Calculated properties

[r²SCAN+rVV10] 6-atom rhodium cluster on the (111) surface of copper, most favorable stacked or standing-up configuration: shortest Rh-Rh distance within the cluster = 2.51 Å, shortest distance to a surface Cu atom = 2.45 Å, net Bader charge on the cluster = -0.48 e, net Hirshfeld spin moment on the cluster = 7.2 μB, adhesion energy against the free cluster frozen in this shape (positive if bound) = 11.35 eV
[DFT-PBEsol] Rh_2 cluster on uncovered β-Mo2N(001), most stable of the structures adsorbed flat: shortest Rh-Rh distance within the cluster = 2.80 Å, shortest distance to a surface N atom = 1.95 Å, net Bader charge on the cluster = -0.80 e, net Hirshfeld spin moment on the cluster = 0.0 μB, adhesion energy against the free cluster frozen in this shape (positive if bound) = 9.09 eV
[r²SCAN+rVV10] Rh6 supported on trimethylsilylated α-cristobalite SiO2(101) with OSiMe3 and OH surface densities of 2.4 and 2.4 nm⁻², respectively, most favorable stacked or standing-up configuration (remark: may include a change of the surface itself; an atom lies within the surface): shortest Rh-Rh distance within the cluster = 2.47 Å, shortest distance to a surface H atom = 2.01 Å, net Bader charge on the cluster = 0.17 e, net Hirshfeld spin moment on the cluster = 7.7 μB, adhesion energy against the free cluster frozen in this shape (positive if bound) = 2.58 eV
[r²SCAN+rVV10] a 5-atom Rh cluster on Ru(0001), lowest flat-lying form (remark: the program warned about an electronic state): shortest Rh-Rh distance within the cluster = 2.63 Å, shortest distance to a surface Ru atom = 2.50 Å, net Bader charge on the cluster = -0.65 e, net Hirshfeld spin moment on the cluster = 2.6 μB, adhesion energy against the free cluster frozen in this shape (positive if bound) = 16.06 eV
[r²SCAN+rVV10] cluster of 5 Rh atoms on the bare MgO(100) surface, most favorable stacked or standing-up configuration: shortest Rh-Rh distance within the cluster = 2.40 Å, shortest distance to a surface O atom = 2.23 Å, net Bader charge on the cluster = -0.55 e, net Hirshfeld spin moment on the cluster = 4.5 μB, adhesion energy against the free cluster frozen in this shape (positive if bound) = 4.20 eV
[r²SCAN+rVV10] a 5-atom Rh cluster on bare α-MoO3(010), lowest heaped or upright form (remark: an atom lies within the surface): shortest Rh-Rh distance within the cluster = 2.56 Å, shortest distance to a surface O atom = 1.95 Å, net Bader charge on the cluster = 2.40 e, net Hirshfeld spin moment on the cluster = 0.1 μB, adhesion energy against the free cluster frozen in this shape (positive if bound) = 9.57 eV
[r²SCAN+rVV10] a 3-atom Rh cluster on bare TiN(100), lowest flat-lying form: shortest Rh-Rh distance within the cluster = 2.59 Å, shortest distance to a surface N atom = 1.92 Å, net Bader charge on the cluster = -1.07 e, net Hirshfeld spin moment on the cluster = 0.0 μB, adhesion energy against the free cluster frozen in this shape (positive if bound) = 9.15 eV
[r²SCAN+rVV10] 5-atom rhodium nucleus on the surface of monolayer WS2, most stable of the structures adsorbed flat (remark: the flat form isn't level): shortest Rh-Rh distance within the cluster = 2.48 Å, shortest distance to a surface S atom = 2.18 Å, net Bader charge on the cluster = 0.50 e, net Hirshfeld spin moment on the cluster = 2.6 μB, adhesion energy against the free cluster frozen in this shape (positive if bound) = 6.44 eV
[r²SCAN+rVV10] Rh_2 on bare Ge(100)-p(2×2) with tilted (buckled) dimers, best structure found, including reacted configurations (remark: may include a change of the surface itself; an atom lies within the surface; it reacts with the surface, and a lower structure may well be missing): shortest Rh-Rh distance within the cluster = 3.01 Å, shortest distance to a surface Ge atom = 2.34 Å, net Bader charge on the cluster = -1.04 e, net Hirshfeld spin moment on the cluster = 0.0 μB, adhesion energy against the free cluster frozen in this shape (positive if bound) = 9.46 eV
[r²SCAN+rVV10] cluster of 2 Rh atoms on the bare monoclinic HfO2(-111) surface, most stable of the structures adsorbed flat: shortest Rh-Rh distance within the cluster = 2.59 Å, shortest distance to a surface O atom = 1.98 Å, net Bader charge on the cluster = 0.00 e, net Hirshfeld spin moment on the cluster = 0.0 μB, adhesion energy against the free cluster frozen in this shape (positive if bound) = 4.66 eV
[DFT-PBEsol] 6-atom rhodium cluster on the (111) surface of rhodium, most stable of the structures adsorbed flat (remark: its magnetic state differs between methods): shortest Rh-Rh distance within the cluster = 2.54 Å, shortest distance to a surface Rh atom = 2.53 Å, net Bader charge on the cluster = -0.09 e, net Hirshfeld spin moment on the cluster = 0.0 μB, adhesion energy against the free cluster frozen in this shape (positive if bound) = 16.60 eV
[r²SCAN+rVV10] Rh_n (n = 4) on a fluorinated α-Al2O3(0001) slab with 15.3 bridging F per nm², most stable of the structures adsorbed flat: shortest Rh-Rh distance within the cluster = 2.30 Å, shortest distance to a surface F atom = 3.02 Å, net Bader charge on the cluster = 0.10 e, net Hirshfeld spin moment on the cluster = 4.0 μB, adhesion energy against the free cluster frozen in this shape (positive if bound) = 0.50 eV
[r²SCAN+rVV10] cluster of 4 Rh atoms on the bare NiAl(110) surface, most favorable stacked or standing-up configuration: shortest Rh-Rh distance within the cluster = 2.44 Å, shortest distance to a surface Al atom = 2.38 Å, net Bader charge on the cluster = -2.31 e, net Hirshfeld spin moment on the cluster = 1.5 μB, adhesion energy against the free cluster frozen in this shape (positive if bound) = 8.98 eV
[r²SCAN+rVV10] 6-atom rhodium cluster on the (111) surface of silver, most stable of the structures adsorbed flat: shortest Rh-Rh distance within the cluster = 2.39 Å, shortest distance to a surface Ag atom = 2.64 Å, net Bader charge on the cluster = -0.37 e, net Hirshfeld spin moment on the cluster = 4.8 μB, adhesion energy against the free cluster frozen in this shape (positive if bound) = 9.84 eV
[DFT-PBEsol] a 5-atom Rh cluster on θ-TaN(0001), with a full layer of NH in the places of the next N, lowest flat-lying form (remark: a lower flat form between the capping groups may have been missed; an idealized termination): shortest Rh-Rh distance within the cluster = 2.32 Å, shortest distance to a surface H atom = 2.12 Å, net Bader charge on the cluster = -0.30 e, net Hirshfeld spin moment on the cluster = 5.8 μB, adhesion energy against the free cluster frozen in this shape (positive if bound) = 1.26 eV
[r²SCAN+rVV10] a 5-atom Rh cluster on β-Si3N4(10-10) with 4.5 NH2 and 4.5 NH per nm², lowest flat-lying form (remark: may include a change of the surface itself; the flat form isn't level): shortest Rh-Rh distance within the cluster = 2.33 Å, shortest distance to a surface N atom = 2.04 Å, net Bader charge on the cluster = -0.42 e, net Hirshfeld spin moment on the cluster = 2.8 μB, adhesion energy against the free cluster frozen in this shape (positive if bound) = 3.35 eV